Calculated properties

Crystal  Symmetry  Case  Theory  Remark  Defect formation energy [eV]
Nb3Cu  P4/nmm, tetragonal  neutral V_Nb (next to 1 Cu and 13 Nb), 32-atom supercell, Cu-rich conditions  r2SCAN+SOC  doubtful: it includes the strain energy of another functional's geometry  3.04